DFT results

Al(EtCp)Cl2 adsorbed on Al/Ni-terminated NiAl(110); RPBE//rev-vdW-DF2 (remark: the same calculation in rev-vdW-DF2 missed its lab check); adsorption energy E_ads (negative = bound): -0.18 eV; formation energy (reference phases: Al(s), CH₄(g), HCl(g), H₂(g)): 5.72 eV
monoclinic HfO2 (P21/c), Au on Hf's site, net spin 0 μB at charge -1 and 1 μB at charge -2; HSE06 hybrid DFT (remark: the host also self-traps holes; such barriers missed their lab check, and real ones can be far lower); hole capture barrier Eb (classical, CCD, initial charge state q = -2): 1.02 eV; Marcus barrier for hole capture in charge state -2: 0.76 eV
gas-phase reaction Sb(OtBu)3 → Sb(OH)(OtBu)2 + Me2C=CH2; transition-state theory on ωB97M-V//PBE0-D3(BJ) (remark: not checked against measurements); decadic logarithm of k∞ in s⁻¹ at a temperature of 200 °C: -11.3; decadic logarithm of k∞ in s⁻¹ at a temperature of 300 °C: -6.9; decadic logarithm of k∞ in s⁻¹ at a temperature of 400 °C: -3.7
otherwise H-covered Si(001)-2×1, reaction SiF4(g) → SiF3* + F* (dissociative adsorption) at the two atoms of one dimer (bare Si and bare Si), 2.36 nm² cell; HSE06-D3(BJ)//r2SCAN+rVV10 (remark: not checked against measurements); adsorption energy prior to reaction (negative values indicate binding): -0.31 eV; energy of reaction from isolated reactants to product: -2.04 eV
Σ9 (552)/(-1-12) asymmetric tilt CSL boundary about the [1-10] axis in fcc Al; r2SCAN meta-GGA (remark: not checked against measurements); W_sep (work of separation): 1.56 J/m^2
α-quartz silica, Cr_Si, charge +1, spin 1/2, about C2 symmetry, nucleus: O with 2 Si at 1.60 to 1.63 Å, 3.5 Å from the atom with the most spin, mean of 2 alike; HSE06 hybrid DFT; oxygen-17 hyperfine interaction tensor eigenvalue closest to zero: -0.54 MHz; intermediate-magnitude principal value of the ¹⁷O hyperfine tensor: -0.63 MHz; principal component of A(¹⁷O) with the largest absolute value: -1.90 MHz; core correction A1c to the ¹⁷O Fermi-contact hyperfine coupling: 0.11 MHz
gaseous RuClBr⁻, quartet, anion of: bromochlororuthenium; ωB97X-D3(BJ); ruthenium–chlorine distance: 2.313 Å; ruthenium–bromine distance: 2.442 Å; angle Br-Ru-Cl: 179 degrees
hydroxylated α-Al2O3(0001), with 15.3 bridging OH per nm², Si atom (in SiH3; bonded to 3 H, and to O of the surface) of the adsorbed product of the step O-H* + Si2H6 → O-SiH3* + SiH4, coverage 0.73 per nm²; HSE06 ΔSCF on r2SCAN+rVV10 geometries (remark: its lab check passed, but had no case like this; the product may have lower forms); Si 2p3/2 BE (vs. E_vac of the adsorbate-free surface, one-point calibration to experiment): 105.60 eV
gas-phase reaction MoI4 + SiH4 → MoHI3 + SiH3I; transition-state theory on ωB97M(2)//PBE0-D3(BJ) (remark: not checked against measurements; oxidative addition wasn't searched); log10 of the rate per molecule in s⁻¹ at a co-reactant partial pressure of 100 Pa and 200 °C: -7.0; log10 of the rate per molecule in s⁻¹ at a co-reactant partial pressure of 100 Pa and 300 °C: -5.3; log10 of the rate per molecule in s⁻¹ at a co-reactant partial pressure of 100 Pa and 400 °C: -4.0
o-ZrO₂ (Pca2₁, polar) with 3.12% of O sites vacant and uncompensated, stress-free, Zr32O62 cell, single domain, axis 1 the long one and 3 along the polarization as counted from fluorite; GGA-PBEsol (remark: not checked against measurements); d33 piezoelectric coefficient: -4.5 pm/V; d31 piezoelectric coefficient: -1.3 pm/V; d32 piezoelectric coefficient: -2.8 pm/V; d15 piezoelectric coefficient: -2.7 pm/V; d24 piezoelectric coefficient: 9.4 pm/V; effective piezoelectric coefficient d33,f of a clamped film along c: -5.91 pm/V
perovskite BaTiO3 with 7 Zr for Ti in 8 formula units, one quasi-random cell, stress-free; DFT-LDA (remark: not checked against measurements); energy of formation from the perovskites, 0.125 BaTiO₃ + 0.875 BaZrO₃: 30.4 meV per formula unit
the reaction Ru(acac)* + O* → Ru* + CH3C(O)2CHC(CH3)O* on Ru(10-15), acac: acetylacetonate; r2SCAN+rVV10//rev-vdW-DF2 (remark: this method puts whole depositions too far uphill); ΔrE for separately adsorbed species: 0.76 eV
Si0.5Ge0.5(100)-(2×1), with one H on each dimer atom, GeH4 adsorbed, 1.22 nm² cell; rev-vdW-DF2//r2SCAN+rVV10 (remark: not checked against measurements; one random arrangement of the alloy); adsorption energy of the intact molecule, negative when bound: -0.20 eV
single Cu adatom on clean TiC(100); transition-state theory on RPBE with r2SCAN+rVV10's prefactor (remark: the same calculation in r2SCAN+rVV10 missed its lab check on barriers); single-path hopping rate in the most favorable direction at 25 °C: 5.9e+07 s⁻¹; single-path hopping rate in the most favorable direction at 100 °C: 3.8e+08 s⁻¹; single-path hopping rate in the most favorable direction at 250 °C: 3.1e+09 s⁻¹; single-path hopping rate in the most favorable direction at 400 °C: 1e+10 s⁻¹
PFO* dissociation to PF* + O* at the (211) surface of rhodium; RPBE//rev-vdW-DF2 (remark: not checked against measurements); ΔrE for separately adsorbed species: -0.50 eV
gas-phase insertion Si(CH3)3(N(CH3)2) + SiF2 → CH3N(CH3)Si(CH3)2SiF2CH3; ωB97X-D3(BJ); Δ‡S at 298 K and 1 bar (singlet PES, referenced to separated reactants): -203.8 J/(mol K); ZPE contribution to ΔH‡ relative to the separated reactants on the singlet surface: 8.2 kJ mol⁻¹
Li interstitial in a-ZrO₂, charge +1, mean over cells; PBEsol on r2SCAN geometries (remark: not checked against measurements; a learned potential made the glass); overall barrier to travel 10 Å from the most stable position: 2.10 eV
a-In–Ga–Zn–O with cation ratio In:Ga:Zn = 3:1:2, O atom (bonded to 2 In and 1 Ga; 3.17 Å from the defect) at an O vacancy holding one H (charge +1; as H on metal; the missing O was bonded to 3 In; nearest metals In at 2.0 Å, In at 2.0 Å, In at 2.2 Å, Ga at 3.5 Å and Zn at 3.7 Å); r2SCAN meta-GGA (remark: not checked against measurements; a learned potential made the glass; without the cell's charged background, about 0.2 eV higher per unit of positive charge; with the core hole its sign may differ); initial-state oxygen 1s core-electron binding energy minus its mean value in the film without defects: 0.00 eV; initial-state O 1s core-level binding energy shift relative to the same atom in the defect-free structure: 0.18 eV
non-crystalline In-Zn oxide of metal composition In:Zn = 1:5, Zn atom (neighbours O at 1.84, 1.87 and 1.92 Å; nearest metal Zn at 2.89 Å; 2.66 Å from the defect) at an O vacancy (charge +2; the missing O was bonded to 3 In and 2 Zn; nearest metals In at 2.5 Å, In at 2.5 Å, Zn at 2.5 Å, In at 2.6 Å and Zn at 2.7 Å); r2SCAN meta-GGA (remark: such values missed their lab check; a learned potential made the glass); ⁶⁷Zn quadrupolar coupling constant C_Q: 58.7 MHz; asymmetry parameter of the nuclear quadrupole interaction: 0.31
low-density non-crystalline InGaZnO₄ (mass density 4.75 g/cm³), O atom (neighbours Ga at 1.82 Å (which has 4 O), Ga at 1.83 Å (4 O); 3.11 Å from the defect) at an O vacancy (charge 0; the missing O was bonded to 2 In, 1 Ga and 1 Zn; nearest metals Ga at 2.0 Å, Zn at 2.5 Å, In at 2.6 Å, In at 2.9 Å and Zn at 3.3 Å); HSE06 ΔSCF on r2SCAN geometries (remark: not checked against measurements; a learned potential made the glass); core-electron binding energy shift ΔCEBE of O 1s from the O mean in the defect-free film: -0.45 eV
a-In–Ga–Zn–O with cation ratio In:Ga:Zn = 1:1:2, O atom (bonded to 1 In and 2 Ga at 1.80 to 2.16 Å), defect-free, quenched sample 3; r2SCAN meta-GGA (remark: such values missed their lab check; a learned potential made the glass); ¹⁷O quadrupolar coupling constant C_Q: 4.60 MHz; asymmetry parameter of the nuclear quadrupole interaction: 0.29
the reaction cyclo[CH(SiI)CHCHCHCH]* → (Cp)* + SiI* on Si-terminated MnP-type RhSi(011) (axes b < a < c); harmonic transition-state theory on rev-vdW-DF2 (remark: this method missed its lab check on barriers; further bonds break past the saddle); log₁₀ of the forward rate constant kf (s⁻¹) at 200 °C: 6.3; log₁₀ of the forward rate constant kf (s⁻¹) at 300 °C: 7.6; log₁₀ of the forward rate constant kf (s⁻¹) at 400 °C: 8.5; log10 kb (s⁻¹ per site, unit coverages) at 300 °C: 11.8
hexagonal PtLi (No. 187); GGA-PBEsol (remark: not checked against measurements); λe-ph: 0.199; transport electron-phonon coupling constant λtr along a: 0.205; transport electron-phonon coupling constant λtr along c: 0.126; Allen-Dynes logarithmic average phonon frequency: 15.9 meV
amorphous Si₃N₄ with 4.3×10¹⁴ cm⁻² NH₂ and 4.3×10¹⁴ cm⁻² NH, reaction N-H* + HfCp2Cl2 → N-Hf(C5H5)2Cl* + HCl (HfCp2Cl2 = dichlorobis(cyclopentadienyl)hafnium) at a full inhibitor layer of acetic acid (bound by AcOH + NH2* → C2H3O2* + NH3; 4.3 per nm²), 1.16 nm² cell, gas at 10 Pa; transition-state theory on r2SCAN+rVV10 (remark: not checked against measurements; a higher saddle may lie on the way; a spectator ligand has slipped on or left its metal; its edge-sharing tetrahedra may be unusually reactive; one patch of a glass that a learned potential made; the slab has a lower form; with estimated vibrations); log10 of the site-normalized net reaction rate in s⁻¹ at 150 °C, with competing channels neglected: -35.3; log10 of the site-normalized net reaction rate in s⁻¹ at 250 °C, with competing channels neglected: -29.1; log10 of the site-normalized net reaction rate in s⁻¹ at 350 °C, with competing channels neglected: -24.8
the gas-phase dissociative ionization e⁻ + C2H5Cl → CH2ClCH2 + H⁺ + 2 e⁻, parent molecule: chloroethane; B2GP-PLYP-D3(BJ)//ωB97X-D3(BJ) (remark: this method's mean absolute error is over its lab check's limit); 0 K thermochemical threshold energy: 17.79 eV
gas-phase dissociation Rh(allyl)3 → Rh(allyl)2 + allyl; B2GP-PLYP-D3(BJ)//ωB97X-D3(BJ) (remark: not checked against measurements); 0 K bond dissociation energy: 2.47 eV
9R Li (R-3m), r2SCAN structure; r2SCAN + Boltzmann transport with a constant mean free path (remark: this method missed its lab check); low-field ordinary Hall constant at 295 K for a field applied along the a direction (positive if hole-like): -1.16 ×10⁻¹⁰ m³/C; ordinary Hall coefficient R0 in the low-field limit (T = 295 K, H ∥ c, negative for electrons): -0.857 ×10⁻¹⁰ m³/C; ordinary ⟨RH⟩ (295 K, B → 0, orientation average): -1.06 ×10⁻¹⁰ m³/C
reaction C2H4* → 2 CH2* on Si-terminated C54-TiSi2(111); optB88-vdW//rev-vdW-DF2 (remark: the same calculation in rev-vdW-DF2 missed its lab check); forward activation barrier from the adsorbed reactant: 1.20 eV; apparent activation energy relative to the gas-phase reactant: 0.43 eV
O at an interstitial site in amorphous In-Ga-Zn oxide (In:Ga:Zn = 2:3:1 at. ratio), at a site where it rests at charge 0 as a peroxide ion, with O bonded to Ga at 1.94 Å, In at 2.12 Å, and O bonded to Ga at 2.00 Å, In at 2.61 Å; r2SCAN meta-GGA (remark: a learned potential made the glass; not checked against measurements, and a related check on crystals missed; a single hole may be bound too weakly; one site in one model; includes a lasting rearrangement of the glass); acceptor level (1-/0) below Ec: 1.38 eV; double acceptor level (2-/1-) below Ec: 1.29 eV; acceptor level (1-/0) above Ev: 0.10 eV; double acceptor level (2-/1-) above Ev: 0.20 eV
OH-covered Cu₂O(100) (5.6 bridging OH per nm²), a model for native Cu oxide, HfCl4 adsorbed on a full inhibitor layer of 3-hexyne (bound by hexyne + H* → C6H11*; 2.8 per nm²), less one molecule per cell,, 1.43 nm² cell; transition-state theory on optB88-vdW//r2SCAN+rVV10 (remark: not checked against measurements; with estimated vibrations); Arrhenius activation energy of molecular desorption at 250 °C: 1.23 eV; log10 k_des (k_des in s⁻¹) for desorption of the intact molecule at 150 °C: 2.5; log10 k_des (k_des in s⁻¹) for desorption of the intact molecule at 250 °C: 5.3; log10 k_des (k_des in s⁻¹) for desorption of the intact molecule at 350 °C: 7.2
cubic calcium fluoride (No. 225), nearest-neighbor O_F–V_Ca pair, in its lowest form at each charge; HSE06 hybrid DFT (remark: not checked against measurements); relaxation volume (charge state -2, electron reservoir at the VBM): 20.8 Å³; relaxation volume (charge state -2, electron reservoir at the CBM): -3.5 Å³
an O vacancy near the interface of amorphous SiO2 on amorphous InGaZnO4 (model 2), 1.8 Å into the amorphous SiO2 from interface 2, at a site bonded to 1 In + 1 Si; HSE06 hybrid DFT (remark: one site in one model); total spin moment in charge state +1: 1 μB; shortest Si-In internuclear distance across the vacancy with the defect in charge state +1: 4.34 Å; largest local magnetic moment by Hirshfeld analysis, on Si, charge state +1: 0.63 μB